Compound & Symmetry & Theory & Result \\
\hline
Ba₅AlIr₂O₁₁ & #62 & r2SCAN meta-GGA & elastic constant (C11) 128 GPa; elastic constant (C12) 60.6 GPa; elastic constant (C13) 56.6 GPa; elastic constant (C22) 164 GPa; elastic constant (C23) 61.3 GPa; elastic constant (C33) 166 GPa \\
bismuth metaphosphate (BiP₃O₉) & #20 & r2SCAN meta-GGA & gap slope with pressure 97.5 meV/GPa; calculated gap slope with log volume -6.65 eV; calculated least direct gap slope with log volume -7.59 eV; hydrostatic bulk modulus 68.2 GPa \\
Li₂AgPuBr₈ & #2 & r2SCAN+rVV10 & energy above hull 54 meV/atom; cohesive energy 3.10 eV/atom; density 4.87 g/cm³; formation energy with spin-orbit coupling -1.272 eV/atom \\
Ra₃Cu₂H₈ & #166 & r2SCAN meta-GGA & distance to the next valence band 0.44 eV \\
Ca2Zn6Sn & P-3m1 & r2SCAN meta-GGA & unscreened plasma energy of free electrons 4.68 eV; lowest plasmon 12.20 eV; plasmonic quality −ε1/ε2 at 633 nm 0.92; sunlight absorbed by an opaque piece 28 %; daylight through a 10 nm film 22 %; width of hyperbolic range 0.00 eV \\
Ra₃AsBr₃ & #221 & r2SCAN+rVV10 & electron effective mass 0.49 electron masses \\
(H₃O)C₂O₂Cl₂F·5H₂O & #2 & r2SCAN+rVV10 shifted to the HSE06 gap & onset of direct absorption at 1 per μm 6.57 eV; calculated onset above band gap 0.04 eV; onset of direct absorption at 10 per μm 6.93 eV; direct absorption at 589 nm 0.00 per μm; efficiency of an ideal solar cell 0.5 μm thick by direct absorption 0.0 % \\
HgIn₂ZrBr₆ & #146 & r2SCAN meta-GGA & r2SCAN gap without the coupling 2.03 eV \\
La2InGaTe5 & Cmc21 & r2SCAN+rVV10 & plasma frequency 0.74 eV; rms Fermi velocity 2.30 ×10⁵ m/s; resistivity times mean free path 219 ×10⁻¹⁶ Ω m²; lowest plasma frequency 0.61 eV; highest plasma frequency 0.82 eV; resistivity times mean free path along best axis 199 ×10⁻¹⁶ Ω m² \\
Hf₆AuGa & #200 & r2SCAN meta-GGA & electrons per atom (filled shells, Ga 4p) 2.5; band centre from the Fermi level (filled shells, Ga 4p) -2.56 eV \\
Ta₃RuPt₂ & #51 & r2SCAN meta-GGA & width of hyperbolic range 0.00 eV; mean interband ε2 from 800 to 2500 nm 49 \\
NiH₃IO₆·6H₂O & #7 & r2SCAN+rVV10 & site moments (Ni) 1.70 μB \\
CsRbBeCl₄ & #11 & r2SCAN + SOC & valence spin splitting 0.00 meV; valence spin splitting coefficient α 0.00 eV Å; conduction spin splitting 0.00 meV; conduction spin splitting coefficient α 0.00 eV Å \\
Rb3Nd2AcS6 & C2/m & r2SCAN+rVV10 & formation energy -2.15 eV per atom \\
Pr₂Br₅ & #11 & r2SCAN+rVV10 & elastic constant (C46) -3.2 GPa \\
Ba3CrN4 & Pnma & r2SCAN shifted to the HSE06 gap & calculated onset above band gap 0.18 eV; onset of direct absorption at 10 per μm 3.13 eV; direct absorption at 589 nm 0.00 per μm; efficiency of an ideal solar cell 0.5 μm thick by direct absorption 6.3 % \\
Pd₅SnBi & #123 & r2SCAN meta-GGA & states at the Fermi level 0.30 per eV per atom \\
Ba₂Sn₂Sb₂As & #12 & r2SCAN+rVV10 & states at the Fermi level 0.29 per eV per atom \\
CuAg₄Ga₇ & #164 & r2SCAN meta-GGA & interband ε2 (3 eV) 8.0; interband ε2 (5 eV) 3.6 \\
TlLaTeS & #166 & r2SCAN+rVV10 & volume 33.2 Å³ per atom \\
ZnCoF4 & C2/c & HSE06 hybrid DFT & calculated band gap 4.92 eV \\
CaFeRhGe2 & I-4m2 & r2SCAN meta-GGA & plasma frequency 2.27 eV; rms Fermi velocity 3.10 ×10⁵ m/s; resistivity times mean free path 31.2 ×10⁻¹⁶ Ω m²; lowest plasma frequency 1.94 eV; highest plasma frequency 2.41 eV; resistivity times mean free path along best axis 26.5 ×10⁻¹⁶ Ω m² \\
Zr₂Co₂Ir₂ZnAl & #115 & r2SCAN meta-GGA & states at the Fermi level 0.29 per eV per atom \\
magnesium gallium sulfide (MgGa₂S₄) & #166 & HSE06 hybrid DFT & calculated band gap 2.29 eV \\
Li₃PrP₂ & #164 & r2SCAN meta-GGA & formation energy -1.13 eV per atom \\
Sc2ZrZn3 & P4/mmm & r2SCAN meta-GGA & mean Bader charge (Sc) 1.44 e; mean Bader charge (Zr) 1.09 e; mean Bader charge (Zn) -1.32 e \\
YPdSi₂ & #62 & r2SCAN meta-GGA & permittivity at 633 nm (ε1) 3.5; permittivity at 633 nm (ε2) 22 \\
Sr5CaBr12 & C2/m & r2SCAN+rVV10 & electrons per atom (filled shells, Br 4p) 5.8; band centre from the valence band top (filled shells, Br 4p) -1.22 eV \\
CsTl₂NbS₄ & #121 & r2SCAN+rVV10 & volume 30.5 Å³ per atom \\
LaNiNb₂N₄ & #63 & r2SCAN meta-GGA & reflectance (450 nm) 45 %; reflectance (550 nm) 47 %; reflectance (633 nm) 47 %; reflectance (650 nm) 46 % \\
Ag₂BiGaS₄ & #31 & r2SCAN meta-GGA & bulk modulus 47 GPa \\
Ni₂AuGe₄ & #166 & r2SCAN meta-GGA & calculated band gap with spin-orbit coupling 0.00 eV \\